First-principles data

Crystal  Space group  Functional  Result
Sr₂LaIn₃  Cmmm  r2SCAN  unscreened Drude plasma energy 3.52 eV; smallest principal Drude plasma energy ħω_p 3.16 eV; lowest volume plasmon energy Ep 10.30 eV; −Re(ε)/Im(ε) at a wavelength of 633 nm 0.43; opaque-surface solar absorptance α_sol 38 %; luminous transmittance T_lum for a 10 nm thin film 27 %
Mg₁₆GaAl₁₂  R3m  r2SCAN  average QTAIM atomic volume of Mg 8.2 Å3; average QTAIM atomic volume of Ga 26.4 Å3; average QTAIM atomic volume of Al 34.3 Å3
Ac₂CuAlO₆  P4/mmm  HSE06  computed smallest direct band-gap energy Eg,dir 2.27 eV; computed band gap with SOC 1.94 eV
Co₃NiN  Pm3̄m  r2SCAN  elastic constant C11 423 GPa; elastic constant C12 107 GPa; elastic constant C44 81.7 GPa
Sr₂Ir₃CuGa₄  P4̄m2  r2SCAN  partial DOS of Sr 4d states at EF per eV and Sr atom 0.31; partial DOS of Ir 5d states at EF per eV and Ir atom 0.49; partial DOS of Cu 3d states at EF per eV and Cu atom 0.12; partial DOS of Ga 4s states at EF per eV and Ga atom 0.058; partial DOS of Ga 4p states at EF per eV and Ga atom 0.39
Rb3Li2RhF9  P-3m1  r2SCAN shifted to the HSE06 gap  computed excess of the optical onset over the energy gap 0.09 eV; direct absorption edge (α = 10 μm⁻¹) 5.15 eV; linear absorption coefficient (direct transitions, 589 nm) 0.00 per μm; theoretical maximum power conversion efficiency of a 0.5 μm thick solar cell from direct absorption 4.8 %
VPd₅As  P4/mmm  r2SCAN  elastic constant C11 232 GPa; elastic constant C12 145 GPa; elastic constant C13 130 GPa; elastic constant C33 236 GPa; elastic constant C44 69.3 GPa; elastic constant C66 82.9 GPa
CrMnFe2  Immm  r2SCAN  imaginary dielectric function ε2 (interband only) at 3 eV 22; imaginary dielectric function ε2 (interband only) at 5 eV 7.7